PBEsol gives Mn3HgS2Se2 (R3m) an energy of formation of -0.2 eV per atom.
r2SCAN predicts that rhombohedral Na5AgAs2 (R-3m, no. 166) has an energy of formation of -0.5 eV per atom.